First-principles data

The etch step (*Si)SiH2Cl + HF(g) + H2O(g) → *SiH + H2O(g) + SiH2ClF(g) (HF breaking the last Si-Si back bond, with H2O as the proton's relay) on hydrogen-terminated silicon (111) with one Si-H bond per top-layer atom (periodic slab with a lateral area of 1.15 nm²) was studied in r²SCAN+rVV10 (remark: its k-points omit Γ, so the gap may be too wide), where its calculated initial thin-slab band gap including surface states equals 1.43 eV and its calculated band gap E_g of the thin slab after reaction (surface states included, any gas-phase product removed) equals 1.43 eV.